First-principles data

[DFT (r2SCAN)] Ta₆TiVCo₄ in Amm2: volume = 14.9 Å³/atom